rVV10 run on CdSnSe₂ (space group Pmmn, orthorhombic) (remark: doubtful) finished: imaginary refractive index (589 nm) = 2.679